Simulation summary

| formula | space group | system | theory | remark | result |
|---|---|---|---|---|---|
| Rh-substituting S at the [001] symmetric tilt Σ5 (310) grain boundary in CsCl-type RhAl | - | one segregated atom for every 0.84 nm² of boundary | r²SCAN | not checked against measurements | ΔW_sep per solute atom (Rice-Wang), solute at the most stable site of either fracture surface, negative for embrittlement -2.91 eV; solute-induced change in work of separation, with the solute at its most stable site on either fracture surface -0.55 J m⁻²; segregation energy at the free surface for the solute in its preferred site on either fracture surface, zero at a substitutional site in bulk RhAl (negative = segregates) -5.12 eV |
| FE PbTiO₃ (tetragonal, P4mm, (001) orientation) between the Rh-terminated faces of two RhAl(001) electrodes shorted together | - | 16 cation planes thick, ending in TiO2 below and PbO above, CsCl-type RhAl strained to fit the film, abrupt single-domain model, at the bottom electrode | PBEsol with a finer k-mesh on r2SCAN+rVV10 geometries | the same calculation in r2SCAN+rVV10 missed its lab check; the electrode is strained by up to 7.8%; carriers spilled into the film in r2SCAN+rVV10, so barriers and fields reflect a pinned band edge, not the interface; includes any change in the interface's bonding | change in electron barrier height on polarisation reversal (pointing away from the electrode minus towards it) 1.10 eV |
| an extra Sn atom in amorphous Si3N4 | - | charge 0, mean over cells' lowest sites | r²SCAN | this method missed its lab check; a learned potential made the glass; the guest binds to a flaw of the glass in some cells | nearest-neighbour distance from Sn 2.24 Å |
| bare Mo(110) | - | HfI4 adsorbed, 1.12 nm² cell | rev-vdW-DF2//r2SCAN+rVV10 | this method missed its lab check on desorption | E_ads of the molecule (negative = bound) -5.21 eV |
| MoN | Pnma | interstitial H, most stable site, H next to 3 Mo and 4 N | r²SCAN | - | minimum H-Mo distance 1.68 Å; minimum H-N distance 1.86 Å; separation of the hydrogen atom from the closest ideal H-neighboring molybdenum lattice site 1.64 Å |
| bcc W(110) / 3 atomic planes of N-terminated rock-salt TiN(111) / fcc Cu(111) junction | - | layers named in order from the bottom, domain matching 10:9:12 in surface cells, strain within 2.2%, close-packed rows offset in azimuth by 0° then 29° relative to the preceding layer | GGA-PBEsol | the same calculation in r2SCAN missed its lab check; an idealized interface | work of adhesion of the interface between the lower W and the TiN layer 8.46 J m⁻²; adhesion energy per unit area at the upper Cu/TiN interface 2.14 J m⁻² |
| wurtzite GaN with 29.2% Sc on the cation sublattice | - | cell and ions relaxed to zero stress, one Ga₃₄Sc₁₄N₄₈ SQS cell, single ferroelectric domain | r2SCAN+rVV10 | - | clamped-ion piezoelectric coefficient e33 -0.88 C/m²; internal-strain part of the piezoelectric stress constant e33 2.46 C/m²; clamped-ion elastic stiffness C33 371 GPa |
| the aqueous cleavage of the Sn-O bond of Sn(OH)3-OSn(OH)3 (a cluster model of SnO2) by OH⁻ | - | 1 further explicit water, etchant at 1 mol/L, hydrolysis | ωB97M-V/SMD//B3LYP-D4 | this method missed its lab check; includes the metal's uptake of water; the metal may hold too few waters; with so few waters the separated reactants lie too high, so the etchant seems too reactive; forms with a further bridge, which can be much lower, were left out | relative electronic energy of the pre-reactive complex (separated reactants set to zero) -209.0 kJ/mol; classical barrier height for Sn–O bond rupture relative to separated reactants -162.9 kJ/mol; relative electronic energy of the product complex (separated reactants set to zero) -162.1 kJ/mol |